First-principles data

Within DFT (LDA), CsZnInBr5Cl in P1 (remark: doubtful: it includes the strain energy of another functional's geometry) is found to have an energy relative to the composition-weighted average of CsZnInCl6 and CsZnInBr6 in their P312 forms of -0.575 meV per atom.